Simulation summary

When Cu3Al (phase not stated) is measured, the formation enthalpy is -16.8 kcal/mol (298 K). Calculations on Cu₃Al [I4/mmm] with PET-OMAD-S (machine-learned potential) yield a ΔHf of -0.2 eV atom⁻¹.

Calculations on Mg₂NiAu₄ [I4/mmm] with PBEsol yield a ΔHf of -0.3 eV atom⁻¹.

With PBEsol, we obtain for Mo₂WRh₅ [Amm2] a ΔHf of -0.2 eV atom⁻¹.

With HSE06, we obtain for NbTi₂SiC₄ [P3m1] a ΔHf of -0.1 eV atom⁻¹.

With PET-MAD-S 1.6 (machine-learned potential), we obtain for ordered CaSn₀.₅Ge₀.₅P₂ [I-4] a ΔHf of -0.6 eV atom⁻¹.

Calculations on ordered K₀.₅Na₀.₅MgAs [P4mm] with r²SCAN+D3(BJ) (remark: doubtful: it includes the strain energy of another functional's geometry) yield a ΔHf of -0.8 eV atom⁻¹.

With PBEsol, we obtain for ordered HgS₀.₅Se₀.₂₅Te₀.₂₅ [I-4] a ΔHf of -0.2 eV atom⁻¹.

Calculations on In4BAs3Sb2 [R3m] with LAK (remark: doubtful: it includes the strain energy of another functional's geometry) yield a ΔHf of 0.0 eV atom⁻¹.